DFT results

optB88-vdW//rev-vdW-DF2 gives NH2 adsorbed on the MeCp-precovered Ir(211) surface (1.6 MeCp/nm²) (slab cell with a surface area of 1.82 nm²) (remark: the same calculation in rev-vdW-DF2 missed its lab check on clean surfaces; the clean surface's cell may differ in width) a change in adsorption energy from the clean surface (positive if weaker) of 0.18 eV.
RPBE//rev-vdW-DF2 predicts that chd adsorbed on Rh(111) precovered with 1.9 (MeCp) per nm² (1.57 nm² cell, chd: 1,3-cyclohexadiene) (remark: the same calculation in rev-vdW-DF2 missed its lab check on clean surfaces; the clean surface's cell may differ in width) has a change in adsorption energy from the clean surface (positive if weaker) of 0.64 eV.